Simulation summary

RPBE on r2SCAN geometries run on TiC (titanium monocarbide) (space group Fm-3m), Zn in solid solution, rich limits from the elemental reference phases or the onset of spontaneous vacancy formation, neglecting secondary compound phases (remark: the same calculation in r2SCAN missed its lab check) finished: activation energy for C-vacancy-mediated diffusion at equilibrium under Ti-rich conditions, referenced to the most stable site = 2.51 eV, equilibrium activation energy for diffusion by the C vacancy mechanism, relative to its most stable site (C-rich limit) = 3.01 eV
DFT-LDA run on antiparallel BL PtSe2 in the AbC AcB → AbC BaC sliding transition, ε_biaxial = +2%, registry given bottom first, anions in caps (remark: the same calculation in r2SCAN+rVV10 missed its lab check) finished: domain wall (DW) width (shear type, Frenkel-Kontorova estimate) = 2.55 nm
scalar-relativistic ωB97M-V run on isolated neutral Ca–Cs atom pair, lowest-energy state found, zero impact parameter, as a function of c.m. collision energy (remark: not checked against measurements) finished: classical turning point at 1 eV = 3.087 Å, classical turning point at 3 eV = 2.425 Å, classical turning point at 10 eV = 1.945 Å, classical turning point at 30 eV = 1.568 Å, classical turning point at 100 eV = 1.189 Å, classical turning point at 300 eV = 0.884 Å
transition-state theory on r2SCAN+rVV10 run on bare (0001) face of ruthenium, reaction [C2H3O2]* + HfCpCl3 → Cl* + [C2H3O2]Hf(C5H5)Cl2* (HfCpCl3 = trichloro(cyclopentadienyl)hafnium) at a full inhibitor layer of acetic acid (bound by AcOH → C2H3O2* + ½ H2; 7.6 per nm²), less one molecule per cell,, A = 1.57 nm², P = 10 Pa (remark: not checked against measurements; with estimated vibrations) finished: Ea(from adsorbed state, 250 °C) in the Arrhenius rate law = 0.73 eV, log10(ν / s⁻¹) of the reaction out of the adsorbed state at 250 °C = 11.8, log10[k(250 °C)/s⁻¹] for the adsorbed precursor state reacting = 4.7, decadic logarithm of the reverse reaction rate constant, k in s⁻¹, at 250 °C = -4.1, log10 of the reactive uptake coefficient at 250 °C = -9.9